{"formula": "Ba2AuCu", "sg": "P4/mmm", "xc": "r2SCAN", "E_form [eV/atom]": -0.3}
{"formula": "rock-salt LaO", "sg": "Fm-3m", "case": "+1.5% biaxial strain in the (001) plane", "xc": "CHGNet 0.3.0 (machine-learned potential)", "atomic volume [Å^3/atom]": 17}
{"formula": "cubic HfFe4Pd", "sg": "F-43m", "xc": "PBEsol", "magnetization M [Bohr magnetons per atom]": 1.3}
{"formula": "orthorhombic strontium molybdate (SrMoO4)", "sg": "Cmcm", "experiment": "SrMoO4 (I41/a): refractive index = 1.91 (at 589 nm)", "xc": "G0W0+BSE", "lowest direct exciton binding energy [eV]": 2.116, "E_opt (first bright exciton) [eV]": 4.716, "refractive index n at 589 nm with electron-hole interaction": 1.824}
{"formula": "orthorhombic Pt5Zn", "sg": "Cmmm", "xc": "PBEsol", "Debye temperature from elastic constants [K]": 280.5}
{"formula": "tetragonal SnCdSeTe", "sg": "P4mm", "xc": "r2SCAN", "calculated energy band gap [eV]": 0.0}
{"formula": "orthorhombic In2AlBAs4", "sg": "Amm2", "xc": "PBEsol", "atomic volume [Å^3/atom]": 23}
{"formula": "Sn2Sb2Te5", "sg": "Cm", "xc": "PBEsol", "remark": "without LO-TO splitting", "top zone-centre optical mode [1/cm]": 130}
{"formula": "rhombohedral HgZn3STe3", "sg": "R3m", "xc": "HSE06", "E_form [eV/atom]": -0.5}
{"formula": "KAuH3", "sg": "I4/mmm", "xc": "MS2", "remark": "doubtful: it includes the strain energy of another functional's geometry", "E_form [eV/atom]": -0.1}
{"formula": "trigonal MgCd3Se4", "sg": "P3m1", "xc": "optB86b-vdW", "atomic volume [Å^3/atom]": 28}
{"formula": "hexagonal Ta2TiN3", "sg": "P-62c", "xc": "r2SCAN-L", "near-Fermi-level density of states (DOS, window half-width ≈ 0.4 eV) [states/eV per atom]": 0.264}